SnBiAs (#12) | r2SCAN+rVV10 | EFG V<sub>zz</sub> (As): 3.91 ×10²¹ V/m² | As-site field-gradient asymmetry parameter: 0.55 | modulus of the arsenic nuclear quadrupole coupling e²Qq/h: 29.4 MHz | frequency of the uppermost As NQR line: 15.4 MHz
CsTlMnCl4 (P21/m) | r2SCAN+U+rVV10 | EFG V<sub>zz</sub> (Cs): 3.09 ×10²¹ V/m² | Cs-site field-gradient asymmetry parameter: 0.92 | modulus of the cesium nuclear quadrupole coupling e²Qq/h: 0.256 MHz | frequency of the uppermost Cs NQR line: 0.050 MHz | EFG V<sub>zz</sub> (Tl): 8.01 ×10²¹ V/m² | Tl-site field-gradient asymmetry parameter: 0.63